At the DD-r²SCAN level, interstitial Ni in alpha-Al2O3 in R-3c (net spin 1 μB at charge -1 and 0 μB at charge -2) (remark: one charge is never the lowest (negative U); one vibration describes it poorly; the carrier changes its orbital on the way; such barriers missed their lab check, and real ones can be far lower) shows a classical barrier to electron trapping by the defect in charge state -1, from configuration-coordinate curves of 0.01 eV and a ΔE$_b$ for e⁻ capture (Marcus), initial charge state -1 of 0.00 eV. According to HISS, Na on In's site in bixbyite In2O3 in Ia-3 (on the In site with 6 O neighbours at a mean 2.19 Å, net spin 1 μB at charge +1 and 0 μB at charge 0) (remark: the same atoms are lower as another defect; the carrier changes its orbital on the way; such barriers missed their lab check, and real ones can be far lower) has a classical barrier to electron trapping by the defect in charge state +1, from configuration-coordinate curves of 0.26 eV and a ΔE$_b$ for e⁻ capture (Marcus), initial charge state +1 of 0.51 eV. At the DD-r²SCAN level, a pair made of C on the Si site and Si-site Mg in 4H-SiC in P6$_3$mc (at the h site of Si and the k site of Si, spin moment 3 μB in charge state +1 and 2 μB in charge state 0) (remark: the spin is unsure; the carrier changes its orbital on the way; such barriers missed their lab check, and real ones can be far lower) shows a classical thermal barrier for hole capture from the 1D configuration-coordinate model, starting charge state 0 of 0.02 eV and a nonradiative hole capture barrier in the Marcus approximation, charge state 0 before capture of 0.01 eV. According to HISS, a pair made of O-site N and Hf-site Ta in monoclinic HfO$_2$ in P2$_1$/c (3-coordinate O site, mean O–Hf bond length 2.08 Å, spin-only moments 0 μB (charge +2) and 1 μB (charge +1)) (remark: one charge is never the lowest (negative U); a lower electronic state was found; the carrier changes its orbital on the way; one vibration describes it poorly; from an extrapolated curve; such barriers missed their lab check, and real ones can be far lower) has a classical barrier to electron trapping by the defect in charge state +2, from configuration-coordinate curves of 0.00 eV. According to HSE, O-site Se in m-ZrO$_2$ (O site surrounded by 4 Zr atoms averaging 2.21 Å away, m$_{tot}$(q = +4) = 0 μB, m$_{tot}$(q = +3) = 1 μB, q = +3 not in its ground-state configuration) (remark: it has rearranged away from the named sites; one charge is never the lowest (negative U); the carrier changes its orbital on the way; from an extrapolated curve; such barriers missed their lab check, and real ones can be far lower) has a classical barrier to electron trapping by the defect in charge state +4, from configuration-coordinate curves of 0.06 eV. At the DD-r²SCAN level, C on Si's site next to Sb on Si's site in diamond cubic Si in Fd-3m (net spin 0 μB at charge +1 and 1 μB at charge 0) (remark: the pair isn't bound at some charges; such barriers missed their lab check, and real ones can be far lower) shows a classical thermal barrier for hole capture from the 1D configuration-coordinate model, starting charge state 0 of 0.08 eV. According to HISS, a pair made of N-site C and a missing N atom in β-Si$_3$N$_4$ (3-fold Si-coordinated N site (mean distance 1.74 Å) and 3-fold Si-coordinated N site (mean distance 1.74 Å), total magnetic moment 0 μB for q = -2 and 1 μB for q = -3) (remark: the pair isn't bound at some charges; such barriers missed their lab check, and real ones can be far lower) has a classical barrier to electron trapping by the defect in charge state -2, from configuration-coordinate curves of 0.08 eV and a ΔE$_b$ for e⁻ capture (Marcus), initial charge state -2 of 0.08 eV.